DFT results

Q: What does r²SCAN+rVV10//rev-vdW-DF2 give for SiCl3OC(CH3)(CHC(CH3)(O))/CoSi(100) (Co/Si termination) (remark: the same calculation in rev-vdW-DF2 missed its lab check on binding energies; a lower, chelated state may have been missed; the slab's lower magnetic state isn't used)?
A: The Gibbs free energy change on adsorption (harmonic) at 200 °C and 10 Pa is -0.91 eV, the Gibbs free energy change on adsorption (harmonic) at 300 °C and 10 Pa is -0.59 eV and the Gibbs free energy change on adsorption (harmonic) at 400 °C and 10 Pa is -0.27 eV.

Q: What does transition-state theory on optB88-vdW//r²SCAN+rVV10 give for the reaction TiCl4 → TiCl3* + Cl* at a full inhibitor layer of butanethiol (bound by BuSH → C4H9S* + ½ H2; 5.6 per nm²) on clean (100)-oriented TiN surface (1.78 nm² supercell, gas pressure 10 Pa) (remark: not checked against measurements; from a constrained structure, not a true saddle; the inhibitors move aside, over an unknown barrier; the reference layer relaxed to a lower form; the top may be a constrained point on the way into the layer; with estimated vibrations)?
A: The Arrhenius activation energy Ea with the adsorbed state as initial state, T = 250 °C is 2.75 eV, the decadic logarithm of the rate coefficient in s⁻¹ for reaction out of the adsorbed state at 250 °C is -14.4 and the log10(r_fwd / s⁻¹) per site at 250 °C, reverse reaction neglected is -22.8.

Task: estimate the HSE06 on r²SCAN+rVV10 geometries result for tetragonal (P42/nmc) HfO2 with Fe on 6.25% of the cation sites and compensating vacancies on 1.56% of the O sites (stress-free, one quasi-random Hf30Fe2O63 cell) (remark: not checked against measurements; the tetragonal cell is distorted, and is tetragonal only on average).
Answer: computed band gap Eg (counting any defect levels) 4.07 eV

Q: What does HSE06 on r²SCAN geometries give for a Zn atom (bonded to 4 O; 3.01 Å from the defect) at interstitial H (charge +1; as a hydroxyl; nearest metals Zn at 2.4 Å, Ga at 2.5 Å, Zn at 2.6 Å, Zn at 2.8 Å and Zn at 2.9 Å) in amorphous indium gallium zinc oxide with an atomic ratio of In:Ga:Zn = 1:3:6 (remark: such values missed their lab check; a learned potential made the glass)?
A: The C_Q(⁶⁷Zn) is 13.8 MHz.

Task: estimate the B2GP-PLYP-D3(BJ)//ωB97X-D3(BJ) result for the gas-phase dissociative ionization e⁻ + Ga(iPr)2 → Ga(iPr) + iPr⁺ + 2 e⁻ (remark: not checked against measurements).
Answer: thermodynamic threshold energy at 0 K 8.42 eV

Task: estimate the BEEF-vdW on rev-vdW-DF2 geometries result for an ordered monolayer of the thiol C8H18S (R-SH → RS* + ½ H2, R = octyl) on Ag(111) (clean surface) (coverage 4.63 molecules nm⁻², 1 per surface cell) (remark: not checked against measurements).
Answer: bare-substrate work function 4.64 eV

Q: What does PBE0-D3(BJ) give for the gas-phase reaction GeH3F → GeH2 + HF (remark: not checked against measurements)?
A: The ΔH‡_298K for a single step is 244.7 kJ mol⁻¹ and the one-step entropy change on activation at 298 K and 1 bar is 14 J/(mol K).

Q: What does B2GP-PLYP-D3(BJ)//ωB97X-D3(BJ) give for the gas-phase dissociative electron attachment e⁻ + AlH(OiPr) → AlH + OiPr⁻ (remark: not checked against measurements)?
A: The thermodynamic threshold energy at 0 K is 1.81 eV.

Q: What does DFT-r2SCAN give for the antipolar Pbca phase of Hf0.5Zr0.5O2 with 6.25% Ge substitution on the cation sublattice (+3% biaxial strain relative to the polar phase's (001) plane, lowest-energy orientation for this phase, one Hf15Zr15Ge2O64 SQS cell) (remark: not checked against measurements)?
A: The shortest pseudocubic lattice parameter is 4.892 Å, the intermediate pseudo-cubic cell parameter is 5.179 Å and the maximum pseudocubic lattice parameter is 5.461 Å.

Q: What does PBE0-D3(BJ)//ωB97X-D3(BJ) give for the gas-phase dissociative ionization e⁻ + BH2(SiH3) → BH(SiH3)⁺ + H + 2 e⁻ (remark: not checked against measurements)?
A: The thermodynamic threshold energy at 0 K is 11.82 eV.

Q: What does HSE06 on r²SCAN geometries give for an In atom (neighbours O at 2.07, 2.11, 2.22 and 2.36 Å; nearest metal Zn at 2.91 Å; 1.77 Å from the defect) with the most spin in its sphere at an O vacancy (charge +1; the missing O was bonded to 1 In and 3 Zn; nearest metals In at 1.8 Å, Zn at 2.2 Å, Zn at 2.4 Å, Zn at 2.5 Å and Ga at 3.5 Å) in a-InGaZnO4 (cooling rate 270 K/ps) (remark: a learned potential made the glass; it may ionize in a larger cell; this form is never the stable one in HSE06)?
A: The s-like net spin within the atom's PAW radius is 0.128 electrons, the p component of the local spin magnetization in the PAW sphere is 0.066 electrons and the d-orbital spin population in the atom's PAW sphere is 0.012 electrons.

Task: estimate the r²SCAN + T-matrix and Boltzmann transport result for Hf_B in cubic boron arsenide (space group #216) (defect charge +1, Hf in a relaxed off-site position, scattering by free carriers excluded, 1e20 defects per cm³, at 300 K within the RTA) (remark: this method missed its lab check on dopants that give free carriers).
Answer: frequency at which the cumulative κL reaches 50% of its total 1.5 THz and phonon mean free path at 50% cumulative thermal conductivity 640 nm

Task: estimate the scalar-relativistic r²SCAN result for an isolated pair of neutral C and Pb atoms (lowest electronic state found, spin-unrestricted).
Answer: net number of unpaired electrons at 0.5 Å 0.00, net number of unpaired electrons at 0.6 Å 0.00, net number of unpaired electrons at 0.7 Å 0.00, net number of unpaired electrons at 0.8 Å 0.00, net number of unpaired electrons at 0.9 Å 0.00 and net number of unpaired electrons at 1 Å 0.00

Q: What does RPBE//r²SCAN+rVV10 give for the reaction Zn(C2H5)* + F* + C2H6(g) → Zn(C2H5)2* + HF(g) at a top Zn atom (originally bonded to 4 F and 1 O) on fluorinated wurtzite ZnO(10-10), with 11.9 F per nm² (1.34 nm² cell) (remark: not checked against measurements; a state may be metastable; the surface is metastable, as it has a lower form)?
A: The energy of reaction for ligand uptake is 1.62 eV.

Task: estimate the transition-state theory on optB88-vdW//r²SCAN+rVV10 (no better than guessing on published processes) result for the initial uptake of PCl3 with no inhibitor on bare Si0.5Ge0.5(100), with buckled dimers (p(2×2)) versus amorphous SiO2 with 4.1 OH per nm² (precursor pressure of 10 Pa) (remark: r2SCAN+rVV10 missed its lab check on sticking probabilities; first steps on ideal surfaces, not a film's selectivity; one patch of a glass that a learned potential made; the slab has a lower form; this approach missed its lab check on selectivity; uptake on bare SiGe may be too high).
Answer: log10 of the uptake rate on bare SiGe over that on SiO2 (400 °C) 8.8 and log10 of the uptake rate on bare SiGe over that on SiO2 (500 °C) 7.9

Q: What does harmonic transition-state theory on rev-vdW-DF2 give for the reaction CHOH* → COH* + H* on Ru(10-15) (remark: this method missed its lab check on barriers)?
A: The log10 of the rate constant of the forward reaction in s⁻¹ at 200 °C is 10.4, the log10 of the rate constant of the forward reaction in s⁻¹ at 300 °C is 10.9, the log10 of the rate constant of the forward reaction in s⁻¹ at 400 °C is 11.2 and the log10 of the reverse rate constant in s⁻¹ at 300 °C, per site at unit coverages is 4.8.